DFT results

Ca3Nd2UN6 (space group C2/m, #12) was studied in r²SCAN, where its N 2p orbital occupancy per atom equals 4.2 and its occupied N 2p band centre relative to the VBM equals -1.30 eV. Within r2SCAN+rVV10, K2InP2S7 (space group C2/m, #12) is found to have a K 3p orbital occupancy per atom of 6.0, an occupied K 3p band centre relative to the VBM of -12.88 eV, an In 5s orbital occupancy per atom of 0.9, an occupied In 5s band centre relative to the VBM of -6.15 eV, an In 5p orbital occupancy per atom of 1.6 and a P 3p orbital occupancy per atom of 2.9. Within r²SCAN, YBi2TaO7 (space group Imma, #74) is found to have an Y 4d orbital occupancy per atom of 1.1, an occupied Y 4d band centre relative to the VBM of -2.94 eV, a Bi 6s orbital occupancy per atom of 1.9, an occupied Bi 6s band centre relative to the VBM of -8.41 eV, a Bi 6p orbital occupancy per atom of 1.2 and an occupied Bi 6p band centre relative to the VBM of -3.82 eV. Ba2Cu2FeF12 (space group P-1, #2) was studied in r2SCAN+U, where its Ba 5p orbital occupancy per atom equals 6.0, its occupied Ba 5p band centre relative to the VBM equals -10.01 eV, its Cu 3d orbital occupancy per atom equals 8.9, its occupied Cu 3d band centre relative to the VBM equals -4.54 eV, its Fe 3d orbital occupancy per atom equals 5.5 and its occupied Fe 3d band centre relative to the VBM equals -6.18 eV.